Simulation summary

r2SCAN+rVV10 run on C5H6O3 (#19) finished: electron effective mass along b = 5.9 m₀, electron effective mass along [100] = 8.7 m₀, electron effective mass along the c axis = 14 m₀
r2SCAN meta-GGA run on ordered Hf0.25Zr0.75Sb (#156) finished: ε′(633 nm) = 2.0, imaginary part of the dielectric constant at a wavelength of 633 nm = 13